DFT results

* enol-Hacac(ads) on pristine ZrN(100), coverage 0.73 × 10¹⁴ cm⁻², molecular state: vdW-DF2 shortest bond from adsorbate O to surface Zr 2.14 Å